Simulation summary

Calculations on Na2Li2CaP2 (R-3m) (ε_[1-100] = -1.6%, uniaxial) with DFT (r2SCAN) yield an εs of 14.
With DFT (r2SCAN), we obtain for LaBiO2Se (P2_1/m) (ε_[001] = -1.5%, uniaxial) an εs of 28.
With DFT (r2SCAN), we obtain for LiAlS2 (I-42d) an εs of 6.
Calculations on LiSb3O4Cl2 (Amm2) with DFT (r2SCAN) yield an εs of 39.